Crystal	System	Theory	Remark	Result
non-crystalline SiO₂ with 4.1 surface OH groups per square nanometer	reaction O-H* + HfCl4 → O-HfCl3* + HCl at a full inhibitor layer of benzoic acid (bound by PhCOOH + OH* → C7H5O2* + H2O; 3.4 per nm²), less one molecule per cell,, 1.45 nm² periodic slab model	optB88-vdW//r2SCAN+rVV10	not checked against measurements; one patch of a glass that a learned potential made; the slab has a lower form	ΔETS (vs. separated reactants) -0.51 eV; Ea from the adsorbed state 1.09 eV; inhibitor-induced shift in transition-state energy (inhibited minus uninhibited surface, each at its best site) 0.18 eV; final-state energy with products adsorbed, relative to reactants at infinite separation -0.53 eV; ΔE_rxn (separated reactants → separated products) -0.71 eV
bare W(110) surface	reaction HfCl4 → HfCl3* + Cl* at a full inhibitor layer of aniline (bound by aniline → C6H6N* + ½ H2; 2.7 per nm²), lateral cell area 1.48 nm², under 10 Pa of gas	transition-state theory on optB88-vdW//r2SCAN+rVV10	not checked against measurements; from a constrained structure, not a true saddle; the product can fall back, so it assumes a further step that takes 1 s; the top may be a constrained point on the way into the layer; with estimated vibrations	log10(r_net / s⁻¹) per site at 150 °C, competing reactions neglected -2.6; log10(r_net / s⁻¹) per site at 250 °C, competing reactions neglected -4.8; log10(r_net / s⁻¹) per site at 350 °C, competing reactions neglected -6.2
a-Al₂O₃, 7.2 OH·nm⁻², with O-Ru(C₅H₅)* from ruthenocene (O-H* + RuCp2 → O-Ru(C₅H₅)* + CpH)	reaction Ru(C5H5)* + H2 → RuH* + CpH, 1.11 nm² periodic slab model	HSE06-D3(BJ)//r2SCAN+rVV10	not checked against measurements; a bond of the adsorbed molecule is much longer than in the gas; a lower path may exist; one patch of a glass that a learned potential made; the slab has a lower form	Ea from the adsorbed state 1.34 eV
amorphous MoO3 with 4.1 OH per nm² (a model of molybdenum's native oxide)	tricarbonyl(trimethylenemethane)ruthenium adsorbed on a full inhibitor layer of pyridine (bound by pyridine → C5H4N* + H*; 2.0 per nm²), 1.46 nm² cell	r2SCAN+rVV10	not checked against measurements; a structure isn't fully relaxed; one patch of a glass that a learned potential made	E_ads of the molecule (negative = bound) -0.89 eV
bare amorphous HfO2	reaction O-[C3H9Si]* + Hf(NMe2)4 → O-Hf(NMe2)3* + [C3H9Si]NMe2 (Hf(NMe2)4 = tetrakis(dimethylamido)hafnium) at a full inhibitor layer of (dimethylamino)trimethylsilane (bound by SiMe3(NMe2) → SiC3H9* + C2H6N*; 0.8 per nm²), 1.19 nm² cell	rev-vdW-DF2//r2SCAN+rVV10	not checked against measurements; one patch of a glass that a learned potential made	ΔETS (vs. separated reactants) -0.27 eV; Ea from the adsorbed state 1.18 eV; final-state energy with products adsorbed, relative to reactants at infinite separation -1.67 eV; ΔE_rxn (separated reactants → separated products) -0.91 eV
bare Cu(111) surface	reaction [C6H6N]* + HfCp2Me2 → Me* + [C6H6N]Hf(C5H5)2Me (HfCp2Me2 = bis(cyclopentadienyl)dimethylhafnium) at a full inhibitor layer of aniline (bound by aniline → C6H6N* + ½ H2; 5.4 per nm²), less one molecule per cell,, lateral cell area 1.48 nm², under 10 Pa of gas	transition-state theory on r2SCAN+rVV10	not checked against measurements; a surface atom is drawn up, over an unknown barrier; an inhibitor lifts off the surface, over an unknown barrier; from a constrained structure, not a true saddle; with estimated vibrations	Arrhenius activation energy Ea with the adsorbed state as initial state, T = 250 °C 1.69 eV; log10 of the prefactor of the reaction from the adsorbed state in s⁻¹ at 250 °C 12.0; log10 of the rate constant from the adsorbed state in s⁻¹ at 250 °C -4.2; decadic logarithm of the reverse reaction rate constant, k in s⁻¹, at 250 °C 6.8; log10 of the reactive uptake coefficient at 250 °C -17.8
OH/H-terminated Si(100)-(2×1) (one of each per dimer, all OH on the same side of the dimer row)	reaction Si-H* + Hf(NEtMe)4 → Si-Hf(NEtMe)3* + HNEtMe (Hf(NEtMe)4 = tetrakis(ethylmethylamido)hafnium), lateral cell area 1.18 nm², under 10 Pa of gas	transition-state theory on optB88-vdW//r2SCAN+rVV10	r2SCAN+rVV10 missed its lab check on sticking probabilities; crowded by its periodic images; with estimated vibrations	log10 of the rate constant from the adsorbed state in s⁻¹ at 250 °C 2.9
pristine cubic TaN(100), distorted	reaction MoO2Cl2 → MoO2Cl* + Cl* at a full inhibitor layer of aniline (bound by aniline → C6H6N* + ½ H2; 3.9 per nm²), lateral cell area 1.54 nm², under 10 Pa of gas	transition-state theory on r2SCAN+rVV10	not checked against measurements; a surface atom is drawn up, over an unknown barrier; from a constrained structure, not a true saddle; its electronic state is in doubt; the adsorbed precursor is ionized, so this holds only at about one per cell; the ideal slab's distortion is peculiar to this cell; the product can fall back, so it assumes a further step that takes 1 s; the top may be a constrained point on the way into the layer; with estimated vibrations	log10(r_net / s⁻¹) per site at 250 °C, competing reactions neglected -3.3; log10(r_net / s⁻¹) per site at 400 °C, competing reactions neglected -5.3; log10(r_net / s⁻¹) per site at 550 °C, competing reactions neglected -7.0
Si0.5Ge0.5(100)-(2×1), with one H on each dimer atom	reaction Ge-H* + SiCl4 → Ge-Cl* + SiHCl3, 1.22 nm² cell, gas at 10 Pa	transition-state theory on optB88-vdW//r2SCAN+rVV10	r2SCAN+rVV10 missed its lab check on sticking probabilities; one random arrangement of the alloy	Arrhenius activation energy Ea with the adsorbed state as initial state, T = 250 °C 1.36 eV; log10 of the rate constant from the adsorbed state in s⁻¹ at 250 °C -1.0; decadic logarithm of the reverse reaction rate constant, k in s⁻¹, at 250 °C -1.6; log10 of the reactive uptake coefficient at 250 °C -13.5
bare Rh(111) surface	reaction MoO2Cl2 → MoOCl2* + O* at a full inhibitor layer of aniline (bound by aniline → C6H6N* + ½ H2; 3.0 per nm²), 0.99 nm² periodic slab model	rev-vdW-DF2//r2SCAN+rVV10	not checked against measurements; an unconfirmed saddle; its electronic state is in doubt; r2SCAN+rVV10's magnetism here may be an artefact	ΔETS (vs. separated reactants) 0.55 eV; Ea from the adsorbed state 1.42 eV; inhibitor-induced shift in transition-state energy (inhibited minus uninhibited surface, each at its best site) 1.63 eV
bare Mo(110) surface	reaction 2 SiC4H11O3* → Si2C4H13O6* + C4H9* at a full inhibitor layer of butyltrihydroxysilane (bound by Si(nBu)(OH)3 → SiC4H11O3* + ½ H2; 5.2 per nm²), 1.54 nm² periodic slab model	optB88-vdW//r2SCAN+rVV10	r2SCAN+rVV10 missed its lab check on layers' densities and losses; from a constrained structure, not a true saddle	activation energy Ea 2.35 eV
bare Ru(0001)	reaction Ru(tmm)(CO)3 → C7H5O3Ru* + H* (by C-H scission; Ru(tmm)(CO)3 = tricarbonyl(trimethylenemethane)ruthenium) at a full inhibitor layer of benzenethiol (bound by PhSH → C6H5S* + ½ H2; 1.9 per nm²), 1.57 nm² cell	rev-vdW-DF2//r2SCAN+rVV10	not checked against measurements; the inhibitors move aside, over an unknown barrier; the top may be a constrained point on the way into the layer	ΔETS (vs. separated reactants) 0.70 eV; Ea from the adsorbed state 1.21 eV; inhibitor-induced shift in transition-state energy (inhibited minus uninhibited surface, each at its best site) 3.73 eV
Ru(0001) surface covered by disordered RuO₂ with 3.8 OH/nm² (Ru native-oxide model)	inhibitor layer of butylphosphonic acid (bound by BuPO3H2 + OH* → PC4H10O3* + H2O), 1.57 nm² periodic slab model	RPBE//r2SCAN+rVV10	r2SCAN+rVV10 missed its lab check on layers' densities and losses; its electronic state is in doubt; one patch of a glass that a learned potential made; sensitive to the site	saturation coverage θ_sat (filled until no sites remain or further molecules gain over 1.5 eV less than the first) 3.8 molecules per nm²
wurtzite CoO(0001) with 5.7 bridging OH per nm² (a model of cobalt's native oxide)	tetrakis(dimethylamido)hafnium adsorbed on a full inhibitor layer of bis(dimethylamino)dimethylsilane (bound by SiMe2(NMe2)2 + H* → SiC4H12N* + C2H7N; 2.8 per nm²), 1.40 nm² cell, gas at 10 Pa	transition-state theory on r2SCAN+rVV10	not checked against measurements; with estimated vibrations	log10 of the equilibrium site occupancy (fraction of sites) by the intact molecule at 250 °C, neglecting reactions -9.8
a-Si₃N₄ with 4.3 F/nm² and 4.3 NH/nm²	reaction F* + Hf(NEtMe)4 → NEtMe* + HfF(NEtMe)3 (Hf(NEtMe)4 = tetrakis(ethylmethylamido)hafnium), 1.16 nm² periodic slab model	r2SCAN+rVV10	its edge-sharing tetrahedra may be unusually reactive; one patch of a glass that a learned potential made; the slab has a lower form	length of the new N-Si bond in the product 1.71 Å
bare C54-TiSi2(001)	reaction C5H7O2* + H2O → Hacac + OH* at a full inhibitor layer of acetylacetone (enol) (bound by Hacac → C5H7O2* + H*; 2.6 per nm²), 1.57 nm² cell	r2SCAN+rVV10	the slab has a lower form	transition-state Bader charge of the reacting H atom 0.65 e